Simulation summary

Formula & Symmetry & Method & Result \\
\hline
monoclinic K3PaU2As6 & C2/m & r²SCAN+rVV10 & shortest U–As distance 2.83 Å; shortest Pa–As distance 2.85 Å; shortest K–As distance 3.37 Å \\
tetragonal Mg30MnFeO32 & P4/mmm & r²SCAN+U & mean atomic volume 9.4 Å³/atom \\
monoclinic Zr2Pd4Pt3 & C2/m & r2SCAN & compression modulus 201 GPa \\
orthorhombic Ti5MoIr6 & Immm & r2SCAN & color coordinate L* 81; CIE 1976 a* coordinate 0.00; CIE b* 1; C* value in CIELAB color space 1 \\
monoclinic K5NbO5 & C2/c & r2SCAN & 3p orbital population per K atom (occupied states) 6.0; potassium 3p band centre (filled states only, valence band top at zero) -12.71 eV; 4d orbital population per Nb atom (occupied states) 2.7; niobium 4d band centre (filled states only, valence band top at zero) -2.71 eV; 2p orbital population per O atom (occupied states) 5.1; oxygen 2p band centre (filled states only, valence band top at zero) -1.32 eV \\
triclinic C12H12Fe2O8S2 & P-1 & r²SCAN+rVV10 & 2p orbital population per O atom (occupied states) 4.4; oxygen 2p band centre (filled states only, valence band top at zero) -5.69 eV; 3p orbital population per S atom (occupied states) 4.2; sulfur 3p band centre (filled states only, valence band top at zero) -2.79 eV \\
monoclinic NH4VO(PO4)·H2O & P2_1 & r²SCAN+U+rVV10 & electron DOS effective mass 14 mₑ; electron effective density of states (Nc) at 300 K 1.3e+21 per cm³; gap to the next-higher conduction band in the same spin channel 0.00 eV; separation between Ec↑ and Ec↓ 0.73 eV; valence-band hole effective mass 32 mₑ; mh* (DOS) 16 mₑ \\
tetragonal CrNi4Cu & P4/mmm & r2SCAN & computed electronic band gap 0.00 eV \\